- SrPtBr<sub>6</sub> (#166): HSE06+D3 mean atomic volume 34.6 Å³ per atom
- Ti<sub>5</sub>CN<sub>4</sub> (#166): LDA mean atomic volume 9.2 Å³ per atom
- SrLu<sub>2</sub>HfO<sub>6</sub> (#148), (0001)-plane biaxial strain: +1%: PBEsol mean atomic volume 14.9 Å³ per atom
- Ir<sub>12</sub>Co<sub>2</sub>Ni (#87): PBEsol mean atomic volume 13.4 Å³ per atom